First-principles data

crystal  space group  system  method  remark  result
(211)-oriented iron monoaluminide surface  Pm-3m  16.2 Å slab, relaxed in the 1×1 cell, a cut that shares one atomic plane's atoms between the two sides, with Al outermost on one side and Fe on the other, on the side cut with Fe outermost, for the Al atom 1.87 Å below the outermost atom  DFT (r2SCAN)  a lower, probably false magnetic state was set aside  outward displacement from the ideal bulk position -0.01 angstrom; magnitude of the lateral shift from the unrelaxed bulk position 0.07 angstrom; q$_{Bader}$ 1.93 e; shortest Al-Fe interatomic distance 2.414 angstrom
AlN  P63mc  (10-11) surface, wurtzite structure, 18.9 Å slab, relaxed in the 1×1 cell, cut between atomic planes 0.39 Å apart, with Al outermost on both sides, on one of the slab's two faces, for the N atom 0.24 Å below the outermost atom  DFT (r2SCAN)  may depend on the slab's thickness  outward displacement from the ideal bulk position -0.01 angstrom; magnitude of the lateral shift from the unrelaxed bulk position 0.05 angstrom; q$_{Bader}$ -2.17 e; shortest N-Al interatomic distance 1.784 angstrom; magnetic moment on the atom 0.20 μB
cobalt  P6$_3$/mmc  ledge along [-12-10] characteristic of vicinal planes tilted towards (0001) from the (10-11) face, average over 9-fold coordinated Co atoms (cutoff 2.92 Å) on the unreconstructed (30-34) vicinal surface, monolayer-high steps, 14.5 Å wide terraces with closely spaced top two planes, PBEsol minimum-energy edge termination with 7-fold coordinated Co as its least coordinated atom  DFT-PBEsol  -  outward relaxation perpendicular to the vicinal surface relative to the bulk-terminated position -0.01 angstrom; average change from bulk in the lengths of bonds to neighboring atoms -0.5 %; centroid of the occupied d-projected DOS with respect to E$_F$ -2.00 eV; magnetic moment on the atom 1.69 μB
(311)-oriented carbon surface  Fd-3m  slab thickness 18.2 Å, relaxed 1×1 surface cell, interlayer spacing at the cut 0.80 Å, C at a depth of 2.03 Å from the outermost atom  DFT (r2SCAN)  -  outward displacement from the ideal bulk position 0.01 angstrom; magnitude of the lateral shift from the unrelaxed bulk position 0.00 angstrom; q$_{Bader}$ 0.00 e; shortest C-C interatomic distance 1.54 angstrom
ruthenium aluminide  Pm-3m  kink in a step parallel to the [1-11] direction on the (110) facet, no reconstruction, vicinal (6 5 -2) cell with kinks every 8.6 Å along the step and 8.0 Å terraces, kink holding 0.5 more Al atoms than bulk plus terraces, Al with coordination number 12 at a 3.09 Å cutoff  DFT-PBEsol  -  outward relaxation perpendicular to the vicinal surface relative to the bulk-terminated position 0.01 angstrom; average change from bulk in the lengths of bonds to neighboring atoms -0.4 %
(001)-oriented dinickel silicide surface  Pnma  Co$_2$Si-type lattice, b < a < c, 21.0 Å slab in a relaxed 1×1 cell, cleavage between atomic planes with 0.63 Å separation, both surfaces ending in Ni, the outermost Ni  DFT (r2SCAN)  -  outward displacement from the ideal bulk position -0.16 angstrom; magnitude of the lateral shift from the unrelaxed bulk position 0.03 angstrom; q$_{Bader}$ -0.38 e; shortest Ni-Si interatomic distance 2.223 angstrom
nickel  Fm-3m  kink in the A-type step on the (111) surface, unreconstructed kinked (659) surface with 8.1 Å terraces and a kink every 8.6 Å, mean over Ni sites with CN = 7 (r$_{cut}$ = 2.94 Å)  DFT-PBEsol  -  outward relaxation perpendicular to the vicinal surface relative to the bulk-terminated position -0.12 angstrom; average change from bulk in the lengths of bonds to neighboring atoms -2.0 %; centroid of the occupied d-projected DOS with respect to E$_F$ -1.69 eV; magnetic moment on the atom 0.73 μB
(111)-oriented zinc(II) selenide surface  F-43m  top Se atom on the Se termination, 19.6 Å thick (1×1) slab with opposite Zn and Se terminations, cut between layers 2.45 Å apart and relaxed  DFT (r2SCAN)  may depend on the slab's thickness  outward displacement from the ideal bulk position 0.10 angstrom; magnitude of the lateral shift from the unrelaxed bulk position 0.00 angstrom; q$_{Bader}$ -0.66 e; shortest Se-Zn interatomic distance 2.457 angstrom
nickel disilicide  -  open [11-2] step on the (111) surface, CaF2-type, unreconstructed vicinal (597), 13.3 Å wide terraces terminated by a complete Si-Ni-Si trilayer, monolayer-high step, lowest-energy edge (PBEsol, midpoint of the chemical potential range), stoichiometric, least coordinated atom Si (CN = 5), at the Si site with CN = 8 within 2.80 Å  DFT-PBEsol  -  outward relaxation perpendicular to the vicinal surface relative to the bulk-terminated position 0.20 angstrom; average change from bulk in the lengths of bonds to neighboring atoms 1.5 %